First-principles data

Crystal; Space group; Theory; Result
Hf4Ti2C3P3; C2/c; r2SCAN; "5d orbital population per Hf atom (occupied states) 2.9; 3d orbital population per Ti atom (occupied states) 2.8; titanium 3d band centre (filled states only, Fermi level at zero) -2.64 eV; 2p orbital population per C atom (occupied states) 3.4; carbon 2p band centre (filled states only, Fermi level at zero) -3.31 eV; 3p orbital population per P atom (occupied states) 3.8"
monoclinic BaO4RbTa; P21/m; r²SCAN+rVV10; "energy above hull (E_hull) 145 meV per atom; E_coh per atom 6.12 eV/atom; crystal density 4.43 g cm⁻³; formation energy per atom including spin-orbit coupling -2.862 eV/atom"
trigonal CuRh3Zr2; P-3m1; r2SCAN; "plasma energy 3.37 eV; √⟨v_F²⟩ 4.56 ×10⁵ m/s; bulk resistivity × electron mean free path 21.7 ×10⁻¹⁶ Ω m²; ħω_p,min 3.36 eV; largest principal plasma frequency 3.38 eV; ρ × λ (best axis) 20.8 ×10⁻¹⁶ Ω m²"
α-Bi4P6Se18; -; r²SCAN+rVV10; "average Bader volume of Bi 23.7 Å³; average Bader volume of P 14.7 Å³; average Bader volume of Se 31.5 Å³"
cubic Co4HfMn; F-43m; r2SCAN; "mean Bader charge on hafnium atoms 1.56 e; mean Bader charge on manganese atoms 0.44 e; mean Bader charge on cobalt atoms -0.50 e"
rhombohedral Ca2GaPt; R3m; r²SCAN+rVV10; "ħω_p (intraband, unscreened) 4.47 eV; minimum unscreened ħω_p over polarizations 4.22 eV; lowest bulk plasmon energy 8.35 eV; Q_LSP (−ε′/ε″) at 633 nm 0.99; absorptance averaged over the solar spectrum in the opaque limit 34 %; visible transmittance T_vis at a film thickness of 10 nm 53 %"
tetragonal Sn2SrZn2; P4/nmm; r2SCAN; "lightness (L*) 80; color coordinate a* -1; b* coordinate in CIELAB colour space -1; CIELAB chroma 2"
monoclinic I6K2RbTl3; C2/m; HSE06; "computed E_g (direct) 3.77 eV; computed band-gap energy (incl. SOC) 3.39 eV; computed direct gap E_g,dir with spin-orbit coupling included 3.39 eV"
BaCu2In5; Immm; r2SCAN; "barium electric field gradient (V_zz) 3.48 ×10²¹ V/m²; η of the EFG at Ba 0.34; magnitude of the Ba quadrupole coupling constant 19.9 MHz; frequency of the uppermost Ba NQR line 10.1 MHz; copper electric field gradient (V_zz) 0.85 ×10²¹ V/m²; η of the EFG at Cu 0.15"
Sc3PdGa3Ge2; P-62m; r2SCAN; "germanium electric field gradient (V_zz) -9.64 ×10²¹ V/m²; η of the EFG at Ge 0.00; magnitude of the Ge quadrupole coupling constant 45.7 MHz; frequency of the uppermost Ge NQR line 7.61 MHz"
Sc6Rh2Al; Immm; r2SCAN; resistivity × MFP, worst axis 41.3 ×10⁻¹⁶ Ω m²
Ca6ZnIn3; P21/m; r2SCAN; "average Bader volume of Ca 17.3 Å³; average Bader volume of Zn 45.8 Å³; average Bader volume of In 48.0 Å³"
tetragonal GaMg4Sr5; P4/mmm; r2SCAN; density of states at the Fermi energy 0.80 per eV per atom
triclinic CaO20P4V4; P-1; r²SCAN+U; "N_V (300 K) 8.4e+20 cm^-3; VB1–VB2 splitting in the spin channel of the VBM 0.05 eV; absolute energy difference between the majority- and minority-spin VBMs 0.73 eV"
monoclinic CeTe4Tl4; C2/m; r²SCAN+rVV10; "6s orbital population per Tl atom (occupied states) 1.8; occupied Tl 6s band centre relative to the VBM -4.85 eV; 6p orbital population per Tl atom (occupied states) 1.2; 5d orbital population per Ce atom (occupied states) 2.1; 4f orbital population per Ce atom (occupied states) 1.1; occupied Ce 4f band centre relative to the VBM -0.76 eV"
monoclinic NaO4RbZn3; Cm; r2SCAN; "hole effective mass along b 1.2 m0; effective mass of holes at 14° to the a-axis 12 m0; hole mass 14° off the ab-plane normal 28 m0"
C16H14CdO7; P-1; r²SCAN+rVV10; "elastic modulus c11 58.8 GPa; elastic modulus c12 16.3 GPa; elastic modulus c13 46.9 GPa; elastic modulus c22 23.4 GPa; elastic modulus c23 17.9 GPa; elastic modulus c33 85.8 GPa"
La2NiIr4As3; P-4m2; r2SCAN; "mean Bader charge on lanthanum atoms 1.62 e; mean Bader charge on nickel atoms 0.10 e; mean Bader charge on iridium atoms -0.76 e; mean Bader charge on arsenic atoms -0.10 e"
Y6GeP2Se3; C2/m; r2SCAN; V/N 24.0 Å^3/atom
Sm3TiSb5; P63/mcm; r²SCAN+rVV10; "wavelength at the reflectance minimum 490 nm; reflectance at the dip 47 %"
rhombohedral BaPd2Pt; R-3m; r2SCAN; "400–700 nm absorption cross section per volume of a sphere in water in the small-particle limit 14 μm²/μm³; 700–1350 nm absorption cross section per volume of a sphere in water in the small-particle limit 4.6 μm²/μm³"
monoclinic ClLaMoO4; C2/m; r2SCAN; "m*_DOS (electrons) 1.7 m0; CB effective density of states at 300 K 5.4e+19 cm^-3; spacing of the two lowest CBs 0.22 eV; valence-band hole effective mass 2.2 m0; hole density-of-states effective mass 9.9 m0; N_V (300 K) 7.9e+20 cm^-3"
orthorhombic In4MgNi; Cmcm; r2SCAN; "reflectance at 450 nm 71 %; reflectance at 550 nm 73 %; reflectance at 633 nm 73 %; reflectance at 650 nm 72 %"
orthorhombic Ge5La2; Cmmm; r2SCAN; "4p orbital population per Ge atom (occupied states) 2.6; germanium 4p band centre (filled states only, Fermi level at zero) -2.79 eV"
tetragonal In2Mg3Sn; P4/mmm; r2SCAN; "ħω_p (intraband, unscreened) 8.94 eV; minimum unscreened ħω_p over polarizations 7.36 eV; lowest bulk plasmon energy 11.96 eV; Q_LSP (−ε′/ε″) at 633 nm 0.50; absorptance averaged over the solar spectrum in the opaque limit 17 %; visible transmittance T_vis at a film thickness of 10 nm 11 %"
tetragonal BaMg4Sn2; P42/mnm; r2SCAN; "5p orbital population per Ba atom (occupied states) 6.0; barium 5p band centre (filled states only, Fermi level at zero) -13.86 eV; 5s orbital population per Sn atom (occupied states) 1.7; tin 5s band centre (filled states only, Fermi level at zero) -7.40 eV; 5p orbital population per Sn atom (occupied states) 4.4; tin 5p band centre (filled states only, Fermi level at zero) -2.12 eV"
tetragonal C4O4Pb; I41/amd; r²SCAN shifted to the HSE06 gap; "static refractive index n(0) 1.81; electronic part of the relative permittivity (ε_el) 3.27; real part of the complex refractive index at 589 nm 1.85; long-wavelength birefringence 0.353; birefringence Δn at 589 nm 0.394; Abbe number V_d 26"
orthorhombic Cs2Pd2RhS4; Fmmm; r²SCAN+rVV10 shifted to the HSE06 gap; "computed onset–gap separation (E_onset − E_gap) 0.12 eV; direct optical absorption onset E_onset at 10 μm⁻¹ 3.09 eV; direct absorption coefficient at 589 nm 0.70 per μm; η_max of an ideal 0.5 μm thick solar cell (direct transitions only) 25.4 %"
triclinic C16H16Cl2N4O6; P-1; r²SCAN+rVV10; "chlorine electric field gradient (V_zz) 3.88 ×10²¹ V/m²; η of the EFG at Cl 0.66; magnitude of the Cl quadrupole coupling constant 7.67 MHz; frequency of the uppermost Cl NQR line 4.10 MHz"
hexagonal CaCo12O19; P63/mmc; r²SCAN+U; net magnetic moment μ 0.00 μB/atom
orthorhombic Ac2InO7Sb; Imma; r2SCAN; "5s orbital population per In atom (occupied states) 0.5; occupied In 5s band centre relative to the VBM -4.36 eV; 5p orbital population per In atom (occupied states) 0.7; occupied In 5p band centre relative to the VBM -2.71 eV; 6d orbital population per Ac atom (occupied states) 1.0; occupied Ac 6d band centre relative to the VBM -2.38 eV"
tetragonal Al2GaZn9; P4/mmm; r2SCAN; "400–700 nm absorption cross section per volume of a sphere in water in the small-particle limit 6.5 μm²/μm³; 700–1350 nm absorption cross section per volume of a sphere in water in the small-particle limit 0.32 μm²/μm³"